First-principles data

Compound; Symmetry; System; Functional; Remark; Result
alpha2-Ti₃Al; -; biaxial ε_∥ = -1%, (11-20) plane; DFT-r2SCAN; -; "energy relative to the unstrained cell 2.306 meV/atom; mean in-plane stress, positive in tension -2.307 GPa"
MgHg₃Se₃Te; P3m1, trigonal; biaxially strained by +3% in the (11-20) plane, cell otherwise fixed; DFT-PBEsol; -; "energy relative to the unstrained cell 15.92 meV/atom; mean in-plane stress, positive in tension 2.731 GPa"
1T-PdSe₂; -; uniaxial [1-100] strain of +2%, laterally clamped; PET-OMat-S (machine-learned potential); -; "energy relative to the unstrained cell 2.995 meV/atom; uniaxial stress, positive in tension 2.298 GPa"
Ti₄RuAu; P4/mmm, tetragonal; under uniaxial strain of +2.4% in the [001] direction; DFT-r2SCAN; doubtful; energy relative to the unstrained cell 3.147 meV/atom
Ba₂Cu₄Sn₃Bi; P-4m2, tetragonal; biaxially strained by +2% in the (100) plane, cell otherwise fixed; DFT-HSE06; -; "energy relative to the unstrained cell 7.401 meV/atom; mean in-plane stress, positive in tension 2.261 GPa"
36H-SiC; P3m1; +4.5% uniaxial strain along [0001], other dimensions held; PET-OMAD-S (machine-learned potential); -; "energy relative to the unstrained cell 31.74 meV/atom; uniaxial stress, positive in tension 21.02 GPa"
cinnabar (HgS); P3221; +1.5% biaxial strain in the (11-20) plane; SevenNet-0+D3(BJ) (machine-learned potential); -; "energy relative to the unstrained cell 1.712 meV/atom; mean in-plane stress, positive in tension 0.760 GPa"
Hf₃ZrO₈; P-4m2, tetragonal; biaxially strained by -3% in the (110) plane, cell otherwise fixed; optB88-vdW; -; "energy relative to the unstrained cell 32.85 meV/atom; mean in-plane stress, positive in tension -16.75 GPa"
SrIr₃Ga₂; P6/mmm, hexagonal; [1-100]–[11-20] shear strain: +3.38%; PET-OMAD-S (machine-learned potential); -; "energy relative to the unstrained cell 4.733 meV/atom; shear stress 2.596 GPa"
L10 CoPt; P4/mmm, tetragonal; under uniaxial strain of +1% in the [001] direction; PET-OMat-S (machine-learned potential); -; "energy relative to the unstrained cell 0.734 meV/atom; uniaxial stress, positive in tension 1.773 GPa"
SnS; Imm2, orthorhombic; under uniaxial strain of -2% in the [001] direction; rev-vdW-DF2; -; "energy relative to the unstrained cell 1.925 meV/atom; uniaxial stress, positive in tension -1.222 GPa"
laitakarite (Bi₄Se₃); R-3m, rhombohedral; biaxial ε_∥ = -1%, (10-10) plane; HSE06+D3(BJ); -; "energy relative to the unstrained cell 1.414 meV/atom; mean in-plane stress, positive in tension -0.811 GPa"
BaIn₂O₄; P2₁/m, monoclinic; biaxial ε_∥ = +0.8%, (100) plane; DFT-r2SCAN; -; "energy relative to the unstrained cell 1.043 meV/atom; mean in-plane stress, positive in tension 1.555 GPa"
NaNbS₂; P-6m2, hexagonal; biaxially strained by -3% in the (0001) plane, cell otherwise fixed; PET-OMat-S (machine-learned potential); -; "energy relative to the unstrained cell 21.74 meV/atom; mean in-plane stress, positive in tension -6.714 GPa"
Nb₃VO₁₀; P1, triclinic; biaxial ε_∥ = -0.8%, (001) plane; DFT-PBEsol; -; "energy relative to the unstrained cell 1.146 meV/atom; mean in-plane stress, positive in tension -1.733 GPa"
GeSi7; Cm; +0.8% biaxial strain in the (010) plane; MACE-MPA-0 (machine-learned potential); -; "energy relative to the unstrained cell 1.452 meV/atom; mean in-plane stress, positive in tension 1.387 GPa"
HfTe5; Cmcm; -3% uniaxial strain along [100]; rev-vdW-DF2; -; "energy relative to the unstrained cell 6.224 meV/atom; uniaxial stress, positive in tension -2.283 GPa"
Sn₇S₂Se₂Te₃; R-3m, rhombohedral; biaxial ε_∥ = +2.4%, (0001) plane; SG4; -; "energy relative to the unstrained cell 6.771 meV/atom; mean in-plane stress, positive in tension 1.671 GPa"
SrPb₄Se₄S; Immm, orthorhombic; biaxial ε_∥ = -1%, (100) plane; DFT-PBEsol; -; "energy relative to the unstrained cell 1.870 meV/atom; mean in-plane stress, positive in tension -1.037 GPa"
CsErCdTe₃; Cmcm, orthorhombic; uniaxial [001] strain of +1.5%, laterally clamped; SevenNet-l3i5 (machine-learned potential); -; "energy relative to the unstrained cell 1.058 meV/atom; uniaxial stress, positive in tension 0.572 GPa"
NiAs-type NbS; -; under uniaxial strain of -3% in the [1-100] direction; PET-MAD-S 1.6 (machine-learned potential); -; "energy relative to the unstrained cell 6.549 meV/atom; uniaxial stress, positive in tension -4.321 GPa"
CoNi₃Si₄; Pmc2₁, orthorhombic; biaxially strained by -4.5% in the (001) plane, cell otherwise fixed; SevenNet-l3i5 (machine-learned potential); -; "energy relative to the unstrained cell 66.71 meV/atom; mean in-plane stress, positive in tension -22.87 GPa"
La5P4Sb; C2/m; +1% biaxial strain in the (001) plane; DFT-PBEsol; -; "energy relative to the unstrained cell 2.282 meV/atom; mean in-plane stress, positive in tension 1.351 GPa"
C8H5ClN4; P-1; +1% biaxial strain in the (001) plane, other dimensions held; r²SCAN+D3(BJ); -; "energy relative to the unstrained cell 0.194 meV/atom; mean in-plane stress, positive in tension 0.286 GPa"